DFT results

compound; theory; remark; harmonic free energy of adsorption at 10 Pa and 200 °C [eV]; harmonic free energy of adsorption at 10 Pa and 300 °C [eV]; harmonic free energy of adsorption at 10 Pa and 400 °C [eV]
CH3C(CH2)CH3 adsorbed on Al/Cu-terminated η2-CuAl(001) (axes b < c < a); r2SCAN+rVV10//rev-vdW-DF2; the same calculation in rev-vdW-DF2 missed its lab check on binding energies; 0.21; 0.49; 0.76